At the LAK on r2SCAN geometries level, an In atom (neighbours O at 2.13, 2.17, 2.20, 2.23, 2.29 and 2.44 Å; nearest metal Ga at 3.29 Å; 5.29 Å from the defect) at an O vacancy (charge +1; the missing O was bonded to 3 Ga; nearest metals Ga at 1.7 Å, Ga at 2.1 Å, Ga at 2.4 Å, Ga at 3.4 Å and In at 3.6 Å) in amorphous In-Ga-Zn oxide (In:Ga:Zn = 1:4:1) (remark: not checked against measurements; a learned potential made the glass; the isotropic part lacks core polarization; this form is never the stable one in HSE06) shows an isotropic hyperfine interaction with the indium-115 nucleus of 54.1 MHz, a weakest principal hyperfine coupling to the indium-115 nucleus of 51.7 MHz, a principal hyperfine parameter Aii of ¹¹⁵In (second largest in magnitude) of 51.8 MHz and a principal ¹¹⁵In hyperfine coupling constant of greatest magnitude of 58.6 MHz.